Computed values

formula & symmetry & case & theory & remark & result \\
\hline
Mg5Zn2O7 & C2/m & Ga_Mg center & a hydrogen-like model (on r2SCAN's band mass) & a hydrogen-like estimate & HSE06 depth of the defect's deepest level from the nearer band edge 0.03 eV; Ga donor level below the conduction band minimum (HSE06) 0.03 eV \\
Zn2Sn2As3N & C2 & Al_Zn center & a hydrogen-like model (on r2SCAN's band mass) & a hydrogen-like estimate & HSE06 depth of the defect's deepest level from the nearer band edge 0.00 eV; Al donor level below the conduction band minimum (HSE06) 0.00 eV \\
LuAcS3 & Pnma & Br_S center & a hydrogen-like model (on r2SCAN+rVV10's band mass) & a hydrogen-like estimate & HSE06 depth of the defect's deepest level from the nearer band edge 0.02 eV; Br donor level below the conduction band minimum (HSE06) 0.02 eV \\
Ti3SnO8 & P2 & H_i center & the study of a defect in HSE06 (with r2SCAN's lattice and size correction) & - & HSE06 depth of the defect's deepest level from the nearer band edge 0.33 eV; EC − ED of interstitial hydrogen (HSE06) 0.33 eV; H⁺ interstitial formation energy at the valence band edge with respect to gas-phase H2 (HSE06 hybrid functional) -2.61 eV \\
Cs2Rb3Sr2Ta2O8F3 & C2 & Ba_Rb center & the study of a defect in HSE06 (with r2SCAN's lattice and size correction) & - & HSE06 depth of the defect's deepest level from the nearer band edge 0.40 eV; HSE06 dopant donor ionization energy EC − ED 0.40 eV \\
Sc2TeSe2 & Immm & Br_Se center & a hydrogen-like model (on r2SCAN+rVV10's band mass) & a hydrogen-like estimate & HSE06 depth of the defect's deepest level from the nearer band edge 0.02 eV; Br donor level below the conduction band minimum (HSE06) 0.02 eV \\
GaV3O9 & C2/c & interstitial H & the study of a defect in HSE06 (with r2SCAN's lattice and size correction) & - & HSE06 depth of the defect's deepest level from the nearer band edge 1.35 eV; EC − ED of interstitial hydrogen (HSE06) 1.35 eV; H⁺ interstitial formation energy at the valence band edge with respect to gas-phase H2 (HSE06 hybrid functional) -2.76 eV \\
HgVO3 & P-1 & H_i center & the study of a defect in HSE06 (with r2SCAN+rVV10's lattice and size correction) & - & HSE06 depth of the defect's deepest level from the nearer band edge 1.39 eV; EC − ED of interstitial hydrogen (HSE06) 1.39 eV; H⁺ interstitial formation energy at the valence band edge with respect to gas-phase H2 (HSE06 hybrid functional) -1.40 eV \\
Bi2TeS2 & R3m & Cl_S center & a hydrogen-like model (on r2SCAN+rVV10's band mass) & a hydrogen-like estimate & HSE06 depth of the defect's deepest level from the nearer band edge 0.00 eV; Cl donor level below the conduction band minimum (HSE06) 0.00 eV \\
Sn2WO5 & P2_1/c & F_O center & the study of a defect in HSE06 (with r2SCAN+rVV10's lattice and size correction) & - & HSE06 depth of the defect's deepest level from the nearer band edge 0.77 eV; HSE06 dopant donor ionization energy EC − ED 0.77 eV \\
Ca4Bi2O & I4/mmm & La_Ca center & a hydrogen-like model (on r2SCAN+rVV10's band mass) & a hydrogen-like estimate & HSE06 depth of the defect's deepest level from the nearer band edge 0.01 eV; La donor level below the conduction band minimum (HSE06) 0.01 eV \\